Computed values

Q: What does r2SCAN with HSE06 band edges give for interstitial Ru in 4H-SiC [P63mc] (remark: a lower state may be missing)?
A: The highest stable defect charge state is 2 e and the q_min (lowest stable charge state) is -2 e.

Q: What does r2SCAN+rVV10//rev-vdW-DF2 give for the sublimation 1/2 In2(C5H9O2)2(Et)4(s) → InC9H19O2(g) (C5H9O2 has SMILES [O-]CC1CCCO1) (molecular solid, P21/c, 4 f.u. per primitive cell, assumed isostructural with the aluminum analogue) (remark: the same calculation in rev-vdW-DF2 missed its lab check on differences between like compounds)?
A: The E_sub (no ZPE or thermal corrections) is 153.8 kJ/mol and the sublimation enthalpy at 298 K, estimated as the static lattice energy magnitude minus 2RT is 148.8 kJ/mol.

Task: estimate the harmonic transition-state theory on optB88-vdW//rev-vdW-DF2 result for the reaction BF* + H* → HF* + B* on W(110) (remark: the same calculation in rev-vdW-DF2 missed its lab check on barriers; only an estimate, as no saddle converged).
Answer: log10 of the forward rate constant in s⁻¹ at 200 °C, per site at unit coverages -13.5, log10 of the forward rate constant in s⁻¹ at 300 °C, per site at unit coverages -8.7, log10 of the forward rate constant in s⁻¹ at 400 °C, per site at unit coverages -5.3 and log₁₀(k_−1/s⁻¹), reverse step, per site with θ = 1 for each reacting adsorbate, T = 300 °C 8.8

Q: What does DFT (r2SCAN) give for a Ga atom (neighbours O at 1.81, 1.82 and 1.92 Å; H at 1.66 Å; nearest metal Zn at 3.05 Å; 1.66 Å from the defect) at an O vacancy holding two H (charge 0; as two H on metals; the missing O was bonded to 2 In and 1 Ga; nearest metals Ga at 1.9 Å, In at 2.0 Å, In at 2.5 Å, Zn at 3.1 Å and Ga at 3.4 Å) in a-InGaZnO4 (cooling rate 3 K/ps) (remark: such values missed their lab check; a learned potential made the glass)?
A: The NQCC C_Q for Ga-71 is -17.6 MHz and the EFG tensor asymmetry is 0.47.

Task: estimate the DFT (r2SCAN) result for Ca-doped tetragonal (P42/nmc) ZrO2 with Ca on 6.25% of cation sites and compensating vacancies on 3.12% of O sites (polar-phase (111) in-plane lattice, ε∥ = +2%, this phase in its lowest-energy epitaxial orientation, single quasirandom Zr30Ca2O62 supercell) (remark: not checked against measurements; the tetragonal cell is distorted, and is tetragonal only on average).
Answer: smallest of the three pseudocubic lattice parameters 5.153 Å, median of the three pseudocubic lattice parameters 5.173 Å and maximum pseudocubic lattice parameter 5.209 Å

Q: What does harmonic transition-state theory on rev-vdW-DF2 give for *CH2CHCO + *O → *CHCHCO + *OH on Rh(111) (remark: this method missed its lab check on barriers)?
A: The log10 of the forward rate constant in s⁻¹ at 200 °C, per site at unit coverages is -0.7, the log10 of the forward rate constant in s⁻¹ at 300 °C, per site at unit coverages is 1.8, the log10 of the forward rate constant in s⁻¹ at 400 °C, per site at unit coverages is 3.5 and the log₁₀(k_−1/s⁻¹), reverse step, per site with θ = 1 for each reacting adsorbate, T = 300 °C is 3.4.

Q: What does optB88-vdW//r2SCAN+rVV10 give for the reaction N-H* + Ru(tmm)(CO)3 → N-Ru(CO)3(tmm·H)* (Ru(tmm)(CO)3 = tricarbonyl(trimethylenemethane)ruthenium) on a-Si3N4 with 4.3 NH2/nm² and 4.3 NH/nm² (simulation cell cross-section 1.16 nm²) (remark: r2SCAN+rVV10 missed its lab check on barriers; its edge-sharing tetrahedra may be unusually reactive; one patch of a glass that a learned potential made; the adsorbed and transition states count from slightly different forms of the surface; the reference surface relaxed to a lower form; the saddle may be that of another motion; the slab has a lower form)?
A: The barrier height measured from the adsorbed state is 0.91 eV.

Task: estimate the transition-state theory on rev-vdW-DF2//r2SCAN+rVV10 result for the reaction [C2H5O]* + Hf(NEtMe)4 → NEtMe* + [C2H5O]Hf(NEtMe)3 (Hf(NEtMe)4 = tetrakis(ethylmethylamido)hafnium) at a full inhibitor layer of ethanol (bound by EtOH → C2H5O* + ½ H2; 5.7 per nm²), less one molecule per cell, on bare (0001) face of ruthenium (10 Pa gas pressure, 1.57 nm² cell) (remark: not checked against measurements; an unconfirmed saddle; the top may be a constrained point on the way into the layer; with estimated vibrations).
Answer: log10 of the rate constant from the adsorbed state in s⁻¹ at 250 °C -6.1

Q: What does B2GP-PLYP-D3(BJ)//ωB97X-D3(BJ) give for the gas-phase dissociative electron attachment e⁻ + NbOCl2 → NbCl2⁻ + O (remark: not checked against measurements; a ground state's spin is unsure)?
A: The thermochemical reaction threshold ΔE(0 K) is 6.21 eV.

Q: What does r2SCAN+rVV10 give for an S vacancy in the near-interface region of amorphous HfO2 on a single WS2 layer (1.5 Å into the monolayer WS2 from interface 1, total charge +1, reaction: H in the S vacancy → the vacancy + H on a nearby anion) (remark: one path at one site in one model; not checked against measurements)?
A: The Ea,fwd is 1.71 eV, the reverse reaction barrier is 2.72 eV and the reaction energy ΔEr (EFS − EIS) is -1.01 eV.

Task: estimate the DFT (r2SCAN) result for the H_i–Al_Ge center in tetragonal GeO2 (charge state 0) (remark: such values missed their lab check).
Answer: initial-state O 1s BE shift vs. pristine bulk (one atom, 1.0 Å from defect center) 1.32 eV, initial-state O 1s BE shift vs. pristine bulk (one atom, 1.6 Å from defect center) -0.42 eV, initial-state O 1s BE shift vs. pristine bulk (one atom, 2.1 Å from defect center) -0.39 eV, initial-state O 1s BE shift vs. pristine bulk (one atom, 2.3 Å from defect center) -0.61 eV, initial-state Ge 2p BE shift vs. pristine bulk (one atom, 2.4 Å from defect center) 0.19 eV and O 1s binding energy shift from the defect-free crystal in the initial-state approximation, for one atom 2.6 Å from the defect centre (lower value of 2 site types at this distance) -0.42 eV

Q: What does hybrid DFT (HSE06) give for F on Se's site in As2Se3 [C2/m] (on the 4i site with 3 As neighbours at a mean 2.64 Å, with the pure elements as reservoirs) (remark: not checked against measurements)?
A: The ΔHf (EF = E_VBM + Eg/2) is -2.20 eV, the favored charge state for the Fermi level at the gap center is 1 e, the formation energy in the +1 charge state with the Fermi level at the valence band maximum is -2.71 eV and the formation energy in the -1 charge state with the Fermi level at the valence band maximum is -1.57 eV.

Q: What does HSE06 + Boltzmann transport with a constant relaxation time give for GaLaZn [P6_3/mmc] (relaxed using the r2SCAN functional) (remark: the same calculation in r2SCAN missed its lab check on Hall coefficients for a constant mean free path; the mean Hall coefficient's sign depends on the scattering that is assumed)?
A: The normal Hall coefficient at 295 K (low field along a, negative for n-type conduction) is 2.29 ×10⁻¹⁰ m³/C, the initial slope dρ_H/dB of the ordinary Hall resistivity at 295 K for B ∥ c (negative if electron-like) is 9.99 ×10⁻¹⁰ m³/C and the ordinary RH at 295 K (low-field limit, directional average, negative if electron-like) is 4.85 ×10⁻¹⁰ m³/C.

Q: What does ωB97M-V//ωB97X-D3(BJ) give for gaseous CH3F (name: fluoromethane)?
A: The ionisation energy (vertical) is 13.06 eV and the adiabatic ionisation potential (AIP) is 12.28 eV.

Task: estimate the B2GP-PLYP-D3(BJ)//ωB97X-D3(BJ) result for the gas-phase ion-pair formation e⁻ + C2F3Cl → CFClCF⁺ + F⁻ + e⁻ (parent molecule: chlorotrifluoroethylene) (remark: not checked against measurements; a ground state's spin is unsure).
Answer: thermochemical reaction threshold ΔE(0 K) 11.66 eV

Task: estimate the DFT (PBEsol) result for rutile TiO2 codoped with 1 Ta_Ti and 1 N_O per 8 f.u. (energetically preferred among the configurations studied, no residual stress, space group No. 8 (Cm), a ≤ b (ideal rutile host axes), monodomain at 0 K with strain held fixed) (remark: the same calculation in r2SCAN+rVV10 missed its lab check; the cell is polar, so this may be a frozen ferroelectric's response; undoped rutile TiO2 comes out much too soft).
Answer: smallest principal value of the zero-frequency dielectric tensor 138, middle eigenvalue of ε_static 186 and largest principal static dielectric constant 248

Task: estimate the ωB97M-V/SMD//B3LYP-D4 result for Si–H scission in Si native oxide by HF(aq) (cluster model: Si(OSiH3)(SiH3)2-H) (extra explicit waters: 3, etchant: 1 M, mechanism: associative) (remark: this method missed its lab check).
Answer: gas-phase electronic energy component of the Gibbs free energy of activation at 25 °C 41.0 kJ/mol, continuum solvation contribution to ΔG‡ at 25 °C -20.4 kJ/mol, zero-point energy contribution to the Gibbs free energy of activation at 25 °C -2.4 kJ/mol, ΔH‡_thermal (25 °C, excl. ZPE) -0.3 kJ/mol and −TΔS contribution to ΔG‡ at 25 °C 53.6 kJ/mol

Task: estimate the PBEsol on HSE06 geometries result for a Ti_i center in monoclinic HfO2 (charge +1, spin 1/2, about Ci symmetry, nucleus: Hf with 7 O at 2.05 to 2.24 Å, 2.96 Å from the atom with the most spin, mean of 2 alike) (remark: hardly checked against measurements for such a metal; the isotropic part lacks core polarization).
Answer: isotropic hyperfine coupling constant of ¹⁷⁷Hf -4.65 MHz and b(¹⁷⁷Hf) in A∥ = a + 2b 1.65 MHz

Task: estimate the PBEsol + Landauer transport result for the (21-34) twin boundary in WC-type WC (remark: the same calculation in r2SCAN missed its lab check on pure metals' clean boundaries).
Answer: resistance-area product 8.38 fΩ m², average electron reflection coefficient 71.2 % and Landauer conductance divided by cross-sectional area 0.08496 ×10¹⁵ S/m²

Task: estimate the RPBE-D3//r2SCAN+rVV10 result for 2,2,6,6-tetramethyl-3,5-heptanedione (enol) adsorbed on amorphous Al2O3 with 7.2 OH per nm² (coverage 0.45 per nm², intact) (remark: not checked against measurements; one small patch, and a learned potential made the glass; the surface is metastable, as it has a lower form).
Answer: adsorption energy, defined as E(adsorbate/surface) − E(surface) − E(free adsorbate) -1.29 eV

Task: estimate the DFT (PBEsol) result for the band of the antisymmetric Si-C stretch of CH3 bonded to Si (mixed with the rock of CH3 bonded to Si; skeletal bend at Si bonded to two C, N and O; one mode per cell) at the reacting site after the step O-H* + SiMe3(NMe2) → O-SiMe2(NMe2)* + CH4 on amorphous SiO2 surface with 4.1 OH groups per nm² (supercell cross-section 1.5 nm²) (remark: such values missed their lab check in r2SCAN+rVV10; one small patch, and a learned potential made the glass; the product may have lower forms).
Answer: harmonic frequency 795 1/cm

Q: What does ωB97X-D3(BJ) give for the transition state of the gas-phase reaction MoCp2 + SiH3OH → MoH(OSiH3)Cp2 (triplet path; second reactant: a molecular model of a lone silanol, in its smallest model; surface modeled: silica)?
A: The imaginary frequency ν‡ (absolute value) is 843 1/cm, the overall charge on the first reactant's atoms by Hirshfeld (stockholder) partitioning is 0.52 e and the excess of spin-up over spin-down electrons on the first reactant's atoms is 1.85.

Task: estimate the DFT (r2SCAN) result for an O atom (bonded to 1 In and 2 Ga; 3.95 Å from the defect) at interstitial H (charge +1; as a hydroxyl; nearest metals Ga at 2.5 Å, Ga at 2.5 Å, Ga at 2.7 Å, Ga at 2.7 Å and Ga at 2.8 Å) in a-In–Ga–Zn–O with cation ratio In:Ga:Zn = 1:4:1 (remark: not checked against measurements; a learned potential made the glass; without the cell's charged background, about 0.2 eV higher per unit of positive charge; with the core hole its sign may differ).
Answer: initial-state ΔBE(O 1s) vs. the O mean in the defect-free film 0.28 eV and initial-state chemical shift of the O 1s XPS binding energy from the same atom's defect-free value 0.01 eV

Task: estimate the a collision-limit estimate on r2SCAN-D4//PBE0-D3(BJ) result for the gas-phase reaction Al(iPr-amd)3 → Al(iPr-amd)2 + iPr-amd (iPr-amd: N,N'-diisopropylacetamidinato) (remark: not checked against measurements).
Answer: log10 of the upper limit to the high-pressure-limit rate constant (s⁻¹) at 200 °C -25.4, log10 of the upper limit to the high-pressure-limit rate constant (s⁻¹) at 300 °C -16.9 and log10 of the upper limit to the high-pressure-limit rate constant (s⁻¹) at 400 °C -11.0